DFT results

At the r²SCAN level, PuIn<sub>2</sub>Sb (P4/mmm) shows a shear modulus μ of 26 GPa and a Young's modulus of 68 GPa.

At the r²SCAN+rVV10 level, Mg<sub>2</sub>HgSe<sub>3</sub> (Imm2) shows a shear modulus μ of 15 GPa and a Young's modulus of 42 GPa.

At the r²SCAN+rVV10 level, Mg<sub>2</sub>TiN<sub>2</sub> (P-3m1) shows a shear modulus μ of 73 GPa and a Young's modulus of 185 GPa.

According to r²SCAN, Sr<sub>6</sub>YGa(BO<sub>3</sub>)<sub>6</sub> (R-3) has a shear modulus μ of 48 GPa and a Young's modulus of 123 GPa.

According to GGA-PBEsol, Ta<sub>2</sub>Cr<sub>2</sub>C<sub>3</sub> (R-3m) has a shear modulus μ of 111 GPa and a Young's modulus of 294 GPa.

At the r²SCAN level, Pd<sub>2</sub>InO<sub>4</sub> (I4<sub>1</sub>/a) shows a shear modulus μ of 69 GPa and a Young's modulus of 182 GPa.

According to r²SCAN, Ni14AlSn (P4/mmm) has a shear modulus μ of 92 GPa and a Young's modulus of 240 GPa.

According to r²SCAN, Fe<sub>3</sub>RhAs<sub>8</sub> (P2/m) has a shear modulus μ of 104 GPa and a Young's modulus of 247 GPa.

According to r²SCAN, Ra<sub>3</sub>CdO<sub>4</sub> (R-3c) has a shear modulus μ of 28 GPa and a Young's modulus of 75 GPa.

At the GGA-PBEsol level, TiW (Cmmm) shows a shear modulus μ of 59 GPa and a Young's modulus of 161 GPa.

According to r²SCAN, BaMg5P4 (P-3m1) has a shear modulus μ of 32 GPa and a Young's modulus of 81 GPa.

At the r²SCAN level, Ca<sub>2</sub>AlF<sub>7</sub> (Pnma) shows a shear modulus μ of 21 GPa and a Young's modulus of 58 GPa.

According to r²SCAN, TiWB (Cmcm) has a shear modulus μ of 142 GPa and a Young's modulus of 358 GPa.

According to r²SCAN+rVV10, BaLa3Te4 (R-3m) has a shear modulus μ of 24 GPa and a Young's modulus of 62 GPa.

At the r²SCAN level, Y3MnO7 (C2221) shows a shear modulus μ of 85 GPa and a Young's modulus of 215 GPa.

According to r²SCAN+rVV10, NbAu<sub>3</sub> (I4/mmm) has a shear modulus μ of 52 GPa and a Young's modulus of 142 GPa.